[r2SCAN] amorphous Ga2O3 (a-Ga2O3), Ga atom (neighbours O at 1.88, 1.88, 2.04 and 2.05 Å; H at 1.55 Å; nearest metal Ga at 2.89 Å; 1.55 Å from the defect) at an O vacancy holding one H (charge -1; as H on metal; the missing O was bonded to 3 Ga; nearest metals Ga at 1.5 Å, Ga at 1.8 Å, Ga at 2.2 Å, Ga at 3.3 Å and Ga at 3.4 Å) (remark: not checked against measurements; a learned potential made the glass; metals trap two of the electrons; without the cell's charged background, about 0.2 eV higher per unit of positive charge; with the core hole its sign may differ): initial-state Ga 1s binding-energy shift (relative to its element's mean in the defect-free film) = -0.20 eV, initial-state Ga 1s binding-energy shift (relative to the same atom without the defect) = -0.23 eV
[r2SCAN] amorphous Ga-Zn oxide (Ga:Zn = 5:1), Ga atom (bonded to 4 O; to 5 O without the defect; 1.82 Å from the defect) at an O vacancy (charge +2; the missing O was bonded to 3 Ga; nearest metals Ga at 1.8 Å, Ga at 2.4 Å, Ga at 2.6 Å, Ga at 2.9 Å and Ga at 3.3 Å) (remark: not checked against measurements; a learned potential made the glass; includes a lasting rearrangement of the glass; without the cell's charged background, about 0.2 eV higher per unit of positive charge; with the core hole its sign may differ): initial-state Ga 1s binding-energy shift (relative to its element's mean in the defect-free film) = 0.14 eV, initial-state Ga 1s binding-energy shift (relative to the same atom without the defect) = 0.01 eV
[r2SCAN] amorphous 3:2:1 indium-gallium-zinc oxide, Ga atom (bonded to 4 O; 2.74 Å from the defect) at an O vacancy holding one H (charge +1; as H on metal; the missing O was bonded to 2 In and 1 Ga; nearest metals In at 1.9 Å, In at 2.1 Å, Ga at 2.7 Å, Ga at 3.1 Å and Ga at 3.4 Å) (remark: not checked against measurements; a learned potential made the glass; without the cell's charged background, about 0.2 eV higher per unit of positive charge; with the core hole its sign may differ): initial-state Ga 1s binding-energy shift (relative to its element's mean in the defect-free film) = 0.22 eV, initial-state Ga 1s binding-energy shift (relative to the same atom without the defect) = 0.26 eV
[r2SCAN] amorphous Ga-Zn mixed oxide with a molar Ga-to-Zn ratio of 2:1, Ga atom (bonded to 4 O; 3.22 Å from the defect) at an O vacancy (charge 0; the missing O was bonded to 2 Ga and 1 Zn; nearest metals Ga at 1.7 Å, Zn at 1.7 Å, Ga at 2.4 Å, Ga at 3.2 Å and Ga at 3.5 Å) (remark: not checked against measurements; a learned potential made the glass; with the core hole its sign may differ): initial-state Ga 1s binding-energy shift (relative to its element's mean in the defect-free film) = -0.03 eV, initial-state Ga 1s binding-energy shift (relative to the same atom without the defect) = 0.16 eV